Task: estimate the PBEsol on HSE06 geometries result for the Be_Si–Al_Si complex in 4H-SiC (4H polytype, charge 0, spin 1/2, on the hexagonal site of Si and the quasi-cubic site of Si, about Cs symmetry, nucleus: Al with 4 C at 1.95 to 2.08 Å, part of the defect, 4.46 Å from the atom with the most spin) (remark: the ground state is unsure; a mean over unlike nuclei or directions; may be spin-contaminated).
Answer: quadrupole coupling constant CQ(²⁷Al) 9.26 MHz and Voronoi spin population of the atom 0.002 electrons

Q: What does r2SCAN on HSE06 geometries give for the Ge_Al–C_O complex in α-Al2O3 (R-3c) (charge +1, spin 1, about C1 symmetry, nucleus: Al with 5 O at 1.79 to 1.99 Å and 1 C at 2.19 Å, 2.19 Å from the atom with the most spin) (remark: the sign means little, as η is near 1)?
A: The quadrupole coupling constant CQ(²⁷Al) is 3.89 MHz.

Task: estimate the DD-PBE0 on HSE06 geometries result for Au on Al's site in wurtzite AlN (P63mc) (charge +2, spin 1, about C3v symmetry, nucleus: Al with 4 N at 1.87 to 1.96 Å, 3.11 Å from the atom with the most spin, mean of 3 alike).
Answer: quadrupole coupling constant CQ(²⁷Al) 6.32 MHz and Voronoi spin population of the atom 0.002 electrons

Task: estimate the PBEsol on HSE06 geometries result for Al on Zr's site next to Ti on Hf's site in HfZrO4 (Pc) (polar orthorhombic phase, Hf and Zr in alternate (001) planes, charge 0, spin 1/2, about C1 symmetry, nucleus: Al with 6 O at 1.92 to 1.98 Å, part of the defect, 1.97 Å from the atom with the most spin) (remark: a lower, rearranged state exists).
Answer: quadrupole coupling constant CQ(²⁷Al) 3.09 MHz and Voronoi spin population of the atom -0.006 electrons

Task: estimate the HSE result for the N_O–Al_Zr complex in monoclinic ZrO2 (P21/c) (charge -1, spin 1/2, on the O site with 3 Zr at a mean 2.09 Å, about C1 symmetry, nucleus: Al with 5 O at 1.86 to 2.10 Å and 1 N at 2.00 Å, part of the defect, 2.0 Å from the atom with the most spin) (remark: this charge is never the stable one).
Answer: quadrupole coupling constant CQ(²⁷Al) 4.16 MHz, ηQ 0.34, Voronoi spin population of the atom -0.004 electrons, s-orbital spin population in the atom's PAW sphere -0.004 electrons and Np↑ − Np↓ in the atom's PAW sphere -0.004 electrons

Task: estimate the r2SCAN on HSE06 geometries result for the Si_Ge–Al_Ge complex in α-quartz GeO2 (P3121) (charge 0, spin 1/2, about C1 symmetry, nucleus: Al with 4 O at 1.70 to 1.87 Å, part of the defect, 1.87 Å from the atom with the most spin) (remark: HSE06, which gave the structure, may spread the hole too far).
Answer: quadrupole coupling constant CQ(²⁷Al) 14.2 MHz and Voronoi spin population of the atom -0.013 electrons

Q: What does PBEsol on HSE06 geometries give for Al_Y in cubic Y2O3 (Ia-3) (charge -1, spin 1/2, on the Y site with 6 O at a mean 2.28 Å, about C1 symmetry, nucleus: Al with 4 O at 1.85 to 1.89 Å, part of the defect, 3.64 Å from the atom with the most spin)?
A: The quadrupole coupling constant CQ(²⁷Al) is -4.28 MHz and the Voronoi spin population of the atom is 0.005 electrons.

Task: estimate the r2SCAN on HSE06 geometries result for the Ga_In–Al_In complex in bixbyite In2O3 (Ia-3) (charge +1, spin 1/2, on the In site with 6 O at a mean 2.18 Å and the In site with 6 O at a mean 2.19 Å, about C1 symmetry, nucleus: Al with 6 O at 1.91 to 2.05 Å, part of the defect, 1.96 Å from the atom with the most spin).
Answer: quadrupole coupling constant CQ(²⁷Al) 3.72 MHz and Voronoi spin population of the atom -0.009 electrons

Task: estimate the HSE result for the Al_Si–Al_Si complex in sinoite (Si2N2O) (charge -1, spin 1/2, about C1 symmetry, nucleus: Al with 1 O at 1.70 Å and 3 N at 1.81 to 1.87 Å, part of the defect, 1.87 Å from the atom with the most spin).
Answer: quadrupole coupling constant CQ(²⁷Al) 6.66 MHz, ηQ 0.69, Voronoi spin population of the atom -0.001 electrons, s-orbital spin population in the atom's PAW sphere -0.003 electrons, Np↑ − Np↓ in the atom's PAW sphere -0.005 electrons and Nd↑ − Nd↓ in the atom's PAW sphere 0.001 electrons

Q: What does HSE give for the H_i–Al_La complex in hexagonal La2O3 (charge 0, spin 1/2, about C1 symmetry, nucleus: Al with 4 O at 1.79 to 1.80 Å, part of the defect, 4.08 Å from the atom with the most spin) (remark: this charge is never the stable one; the cell is far too small for this state)?
A: The quadrupole coupling constant CQ(²⁷Al) is 7.11 MHz, the ηQ is 0.47, the Voronoi spin population of the atom is 0.003 electrons, the s-orbital spin population in the atom's PAW sphere is 0.001 electrons and the Nd↑ − Nd↓ in the atom's PAW sphere is 0.001 electrons.

Task: estimate the HSE result for the H_i–Al_Si complex in zircon (ZrSiO4) (charge -1, spin 1/2, about C1 symmetry, nucleus: Al with 4 O at 1.71 to 1.78 Å, part of the defect, 3.86 Å from the atom with the most spin) (remark: this charge is never the stable one).
Answer: quadrupole coupling constant CQ(²⁷Al) -11.9 MHz, ηQ 0.87 and Voronoi spin population of the atom 0.001 electrons